Computed values

amorphous In2O3, O atom (bonded to 3 In; 3.10 Å from the defect) at an O vacancy with one H 2.1 Å away (charge -1; as H on metal; the missing O was bonded to 3 In; the metals nearest to the vacant site are In at 1.6 Å, In at 1.8 Å, In at 2.1 Å, In at 3.6 Å and In at 3.8 Å) by DFT-r2SCAN (remark: such values missed their lab check; a learned potential made the glass; it may ionize in a larger cell; metals trap two of the electrons, and in HSE06 such forms are almost never as stable as charge +1) -> quadrupole coupling C_Q of ¹⁷O 5.02 MHz, field-gradient asymmetry η 0.17
amorphous Ga2O3, O atom (bonded to 3 Ga; 2.98 Å from the defect) at an O vacancy (charge +2; the missing O was bonded to 3 Ga; nearest metals Ga at 1.6 Å, Ga at 2.1 Å, Ga at 2.2 Å, Ga at 3.1 Å and Ga at 3.3 Å) by DFT-r2SCAN (remark: such values missed their lab check; a learned potential made the glass; includes a lasting rearrangement of the glass) -> quadrupole coupling C_Q of ¹⁷O 5.81 MHz, field-gradient asymmetry η 0.29